crystal; space group; system; theory; remark; result
D03 triiron aluminide; -; at 2.5 GPa; WC; doubtful: the average over energy may be far from the value at the Fermi level itself, and can even change the other way; "density of states within about 0.2 eV of the Fermi energy 0.918 states/eV per atom; spin polarisation of the electronic states near the Fermi level -25.37 %"
Ni₂Cu₃Al₃; No. 12; (010) plane strained biaxially by +3%; LDA; -; "density of states within about 0.2 eV of the Fermi energy 0.322 states/eV per atom; E_strain 11.89 meV/atom; average of the two in-plane principal stresses (tension taken as positive) 4.732 GPa"
TaVSe5; I4mm; at 1 GPa; LDA; -; density of states within about 0.2 eV of the Fermi energy 0.649 states/eV per atom
bismuth oxytelluride; No. 166; -; r2SCAN+D4; -; density of states within about 0.2 eV of the Fermi energy 0.138 states/eV per atom
ScTaV₂Re₂; No. 44; under +2.25% shear between [001] and [010]; PBEsol; -; "density of states within about 0.2 eV of the Fermi energy 0.461 states/eV per atom; E_strain 2.337 meV/atom; τ 2.091 GPa"
PtAuNi₂Si₂; No. 156; (0001) plane strained biaxially by -1.5%; PBE; -; density of states within about 0.2 eV of the Fermi energy 0.389 states/eV per atom
RuNiGe4; R-3m; on the lattice of RuNiSi4; PBE; -; density of states within about 0.2 eV of the Fermi energy 0.358 states/eV per atom
Ga₂AlN₂Sb; No. 156; -; PBEsol; doubtful; density of states within about 0.2 eV of the Fermi energy 0.215 states/eV per atom
nickel monosilicide; No. 225; -; PBE; -; "density of states within about 0.2 eV of the Fermi energy 0.620 states/eV per atom; mean Fermi velocity ⟨vF⟩ 7.704 10⁵ m/s; E − E(Pnma) 519.0 meV/atom"
Au2InSn2Sb; P-4m2; -; LAK; doubtful; density of states within about 0.2 eV of the Fermi energy 0.403 states/eV per atom
B19 MoIr; -; uniaxial strain ε = -1% along [010]; PBEsol; -; "density of states within about 0.2 eV of the Fermi energy 0.676 states/eV per atom; mean Fermi velocity ⟨vF⟩ 5.744 10⁵ m/s; E_strain 2.741 meV/atom; tension-positive uniaxial stress -6.255 GPa"
Fe2Co2PdNi3; Pmm2; +4.5% shear strain between [100] and [010]; PBEsol; -; "density of states within about 0.2 eV of the Fermi energy 0.766 states/eV per atom; spin polarisation of the electronic states near the Fermi level -57.36 %; maximum site-projected spin moment 2.911 Bohr magnetons; E_strain 10.53 meV/atom; τ 6.632 GPa"
T′-lanthanum cuprate; No. 139; -; PW91; doubtful; density of states within about 0.2 eV of the Fermi energy 0.113 states/eV per atom
LuCuSn; No. 186; -; PBEsol; -; density of states within about 0.2 eV of the Fermi energy 0.157 states/eV per atom
W₂PtAl₅; No. 123; at the lattice parameters of W₂NiAl₅; LDA; -; density of states within about 0.2 eV of the Fermi energy 0.482 states/eV per atom
In₃Sn₂; No. 69; (001) plane strained biaxially by +2.4%; LDA; -; "density of states within about 0.2 eV of the Fermi energy 0.494 states/eV per atom; average of the two in-plane principal stresses (tension taken as positive) 0.492 GPa"